{"compound": "amorphous oxide with a metal composition of In:Ga:Zn = 1:3:2", "system": "In atom (bonded to 6 O; to 5 O without the defect; 3.74 Å from the defect) at an O vacancy holding one H (charge +1; as H on metal; the missing O was bonded to 3 Ga and 1 Zn; nearest metals Ga at 1.8 Å, Ga at 2.2 Å, Ga at 2.3 Å, Zn at 2.3 Å and Ga at 2.9 Å)", "method": "HSE06 on r²SCAN geometries", "remark": "such values missed their lab check, which had only other elements; a learned potential made the glass", "¹¹⁵In nuclear quadrupole coupling constant (C_Q) [MHz]": 255}
{"compound": "amorphous ternary oxide containing indium and gallium in a mole ratio of 1 to 1", "system": "In atom (bonded to 6 O at 2.13 to 2.45 Å), defect-free, quenched sample 1", "method": "r2SCAN", "remark": "such values missed their lab check, which had only other elements; a learned potential made the glass", "¹¹⁵In nuclear quadrupole coupling constant (C_Q) [MHz]": 126, "EFG tensor asymmetry": 0.81}
{"compound": "amorphous oxide with a metal composition of In:Ga:Zn = 10:1:1", "system": "In atom (bonded to 6 O; to 7 O without the defect; 2.63 Å from the defect) at an O vacancy holding one H (charge +1; as H on metal; the missing O was bonded to 4 In; nearest metals In at 2.0 Å, In at 2.3 Å, In at 2.6 Å, In at 2.7 Å and Ga at 3.4 Å)", "method": "r2SCAN", "remark": "such values missed their lab check, which had only other elements; a learned potential made the glass", "¹¹⁵In nuclear quadrupole coupling constant (C_Q) [MHz]": -155, "EFG tensor asymmetry": 0.77}
{"compound": "low-density a-InGaZnO4 (ρ = 5.24 g/cm³)", "system": "In atom (bonded to 6 O at 2.08 to 2.28 Å), defect-free, quenched sample 2", "method": "r²SCAN with semicore states", "remark": "such values missed their lab check, which had only other elements; a learned potential made the glass", "¹¹⁵In nuclear quadrupole coupling constant (C_Q) [MHz]": -164}
{"compound": "amorphous oxide with a metal composition of In:Ga:Zn = 1:1:2", "system": "In atom (bonded to 6 O; to 5 O without the defect; 2.53 Å from the defect) at interstitial H (charge -1; as a hydroxyl; nearest metals Zn at 2.3 Å, Zn at 2.4 Å, In at 2.5 Å, Ga at 2.6 Å and Ga at 2.8 Å)", "method": "r2SCAN", "remark": "such values missed their lab check, which had only other elements; a learned potential made the glass; it may ionize in a larger cell; metals trap two of the electrons, and in HSE06 such forms are almost never as stable as charge +1", "¹¹⁵In nuclear quadrupole coupling constant (C_Q) [MHz]": -221, "EFG tensor asymmetry": 0.53}
{"compound": "a-In2O3", "system": "In atom (bonded to 6 O; to 5 O without the defect; 3.65 Å from the defect) at an O vacancy holding two H (charge 0; as two H on metals; the missing O was bonded to 4 In; nearest metals In at 1.8 Å, In at 2.4 Å, In at 2.5 Å, In at 3.1 Å and In at 3.7 Å)", "method": "LAK on r²SCAN geometries", "remark": "such values missed their lab check, which had only other elements; a learned potential made the glass", "¹¹⁵In nuclear quadrupole coupling constant (C_Q) [MHz]": -308}
{"compound": "amorphous In-Ga-Zn oxide (In:Ga:Zn = 3:2:1)", "system": "In atom (with a share of the trapped electrons; neighbours O at 2.16, 2.18, 2.21 and 2.37 Å; nearest metal In at 2.92 Å; 2.87 Å from the defect) at interstitial H (charge -1; as a hydroxyl; nearest metals Ga at 2.4 Å, In at 2.8 Å, In at 2.9 Å, In at 3.1 Å and Ga at 3.1 Å)", "method": "LAK on r²SCAN geometries", "remark": "such values missed their lab check, which had only other elements; a learned potential made the glass; metals trap two of the electrons, and in HSE06 such forms are almost never as stable as charge +1; includes a lasting rearrangement of the glass", "¹¹⁵In nuclear quadrupole coupling constant (C_Q) [MHz]": 191, "EFG tensor asymmetry": 0.87}
{"compound": "amorphous ternary oxide containing indium and zinc in a mole ratio of 5 to 1", "system": "In atom (bonded to 5 O at 2.07 to 2.27 Å) (the lower in coupling of 2 such), defect-free, quenched sample 2", "method": "LAK on r²SCAN geometries", "remark": "such values missed their lab check, which had only other elements; a learned potential made the glass", "¹¹⁵In nuclear quadrupole coupling constant (C_Q) [MHz]": -111}
{"compound": "amorphous oxide with a metal composition of In:Ga:Zn = 3:1:2", "system": "In atom (bonded to 6 O at 2.12 to 2.35 Å), defect-free, quenched sample 3", "method": "LAK on r²SCAN geometries", "remark": "such values missed their lab check, which had only other elements; a learned potential made the glass", "¹¹⁵In nuclear quadrupole coupling constant (C_Q) [MHz]": -149}
{"compound": "amorphous oxide with a metal composition of In:Ga:Zn = 2:2:1", "system": "In atom (bonded to 5 O; 3.03 Å from the defect) at interstitial H (charge -1; as H on metal; nearest metals Zn at 1.6 Å, In at 1.9 Å, In at 3.0 Å, Zn at 3.3 Å and Zn at 3.3 Å)", "method": "HSE06 on r²SCAN geometries", "remark": "such values missed their lab check, which had only other elements; a learned potential made the glass; usually not the lowest form at this charge; includes a lasting rearrangement of the glass", "¹¹⁵In nuclear quadrupole coupling constant (C_Q) [MHz]": 337}
{"compound": "amorphous oxide with a metal composition of In:Ga:Zn = 4:2:3", "system": "In atom (bonded to 5 O; 3.92 Å from the defect) at an O vacancy holding two H (charge 0; as two H on metals; the missing O was bonded to 3 In; nearest metals In at 1.9 Å, In at 2.2 Å, In at 2.3 Å, Zn at 2.9 Å and Zn at 3.2 Å)", "method": "r2SCAN", "remark": "such values missed their lab check, which had only other elements; a learned potential made the glass", "¹¹⁵In nuclear quadrupole coupling constant (C_Q) [MHz]": -187, "EFG tensor asymmetry": 0.58}
{"compound": "amorphous In-Ga oxide (In:Ga = 3:1)", "system": "In atom (bonded to 5 O at 2.07 to 2.34 Å), defect-free, quenched sample 3", "method": "r2SCAN", "remark": "such values missed their lab check, which had only other elements; a learned potential made the glass", "¹¹⁵In nuclear quadrupole coupling constant (C_Q) [MHz]": -259, "EFG tensor asymmetry": 0.62}